Computed values

## Bi2Te2Se0.467S0.533 [R-3m], randomly substituted solid solution
HSE06 results
theoretical bandgap bowing coefficient b: 0.10 eV

## Zn3TiZr2 [P4/mmm], (001) facet, top layer Zn, then Zr
r2SCAN results
E_vac − EF: 4.09 eV

## UCuRbS3 [Cmcm], (100) facet, top layer UCuRbS3, then UCuRbS3
r2SCAN results
outward relaxation of surface U atoms relative to the slab center: -0.24 Å
outward relaxation of surface Rb atoms relative to the slab center: 0.06 Å
outward relaxation of surface Cu atoms relative to the slab center: -0.59 Å

## c-zirconium(IV) nitride, oxygen at the nitrogen position
HSE06 results
ε(0/+) − Ev: 1.56 eV
Ec − ε(0/+): 0.00 eV

## ZnS, F migration by the interstitial mechanism, zinc-blende, charge -1
r2SCAN results
remark: this method missed its lab check
migration energy for three-dimensional diffusion: 1.36 eV

## In2ZnAg2S5 [Cm]
r2SCAN results
closest Zn–S contact distance: 2.28 Å
closest In–S contact distance: 2.45 Å
closest Ag–S contact distance: 2.52 Å

## CdHg2TeSe2 [Cmc21], (110) facet, top layer HgTeSe, then Cd
r2SCAN+rVV10 results
mean in-plane tensile surface stress: 0.5 N/m

## La6As5Se [C2/m], (10-1) surface, ending in La6As5Se over La6As5Se
r2SCAN+rVV10 results
outward relaxation of surface La atoms relative to the slab center: -0.10 Å
outward relaxation of surface As atoms relative to the slab center: 0.00 Å
outward relaxation of surface Se atoms relative to the slab center: 0.04 Å

## Fe3MnO5 [Cmcm], (132) facet, top layer O (out of FeO), then Fe (out of FeO) and O, from the bulk band edges
r2SCAN+U results
CBM depth below vacuum: 3.29 eV

## Ru0.5Fe0.5Si [Pm-3m], randomly substituted solid solution
r2SCAN results
mean nearest-neighbor Ru–Si bond distance: 2.48 Å
mean nearest-neighbor Fe–Si bond distance: 2.43 Å

## NbK3Se4 [Pnma], thulium at the potassium position, Wyckoff 8d, x = 0.06, y = 0.55, z = 0.29
r2SCAN+rVV10 with HSE06 band edges results
remark: further charges may be stable
ZPL energy for electron capture by the +2 charge state: 1.56 eV
lattice relaxation energy for electron capture by the +2 charge state: 0.52 eV
mean energy of the phonons coupled to electron capture by a center of charge +2: 11 meV
lower bound on the Huang–Rhys factor S for electron capture in charge state +2: 47.4
classical barrier height Eb for radiationless electron capture at defect charge +2: 0.52 eV
peak photon energy emitted if electron capture by the +2 charge state is radiative: 1.04 eV

## GaP0.969N0.031 [F-43m], randomly substituted solid solution
r2SCAN results
atomic volume: 19.9 Å³/atom

## Y2MoO3(SeO3)3 [P-1], Mo on Y's site, site 2i at 0.2 0.18 0.17, in the growth that favours it most
r2SCAN with HSE06 band edges results
ΔHf (EF = E_VBM + Eg/2): 2.70 eV

## alpha-PbO2-type zinc difluoride
r2SCAN results
energy above the ground-state hull: 0.0 meV atom⁻¹
cohesive energy (E_coh): 3.66 eV/atom
crystal density: 5.05 g/cm^3
lab value: ZnF2 (P42/mnm): cohesive energy 244.8 kcal/mol (298 K, atomization enthalpy); ZnF2 (tetragonal, P42/mnm): density 4.95 g/cm³

## AlScMgO4 [R3m], (11-20) facet, top layer AlScMgO4, then AlScMgO4, from the bulk band edges
HSE06 results
CBM depth below vacuum: 0.55 eV

## Sr3Mn2WO9 [P-3m1]
r2SCAN results
unsigned on-site spin magnetic moment (Mn, w/ SOC): 3.34 μB
total spin magnetic moment with spin-orbit coupling: 7.99 μB per formula unit